Computed values

PBEsol on HSE06 geometries predicts that interstitial Hf in diamond cubic Si [Fd-3m] (charge +2, spin 1, about C3v symmetry, nucleus: Si with 4 Si at 2.35 to 2.36 Å, 4.53 Å from the atom with the most spin, mean of 6 alike) (remark: the ground state is unsure; the isotropic part lacks core polarization) has an isotropic ²⁹Si hyperfine coupling a of -11.0 MHz and an axial ²⁹Si hyperfine coupling b (A∥ = a + 2b) of -0.19 MHz.